When SrLaAuSTe2 (No. 63) is calculated with r²SCAN, the lowest optical-branch frequency at the BZ center (negative for an imaginary mode) is -25.64 cm^-1.